First-principles data

* TiHf₂B₆ (P6/mmm): PET-OMAD-S (machine-learned potential) (remark: without LO-TO splitting) highest zone-center phonon frequency 869 cm⁻¹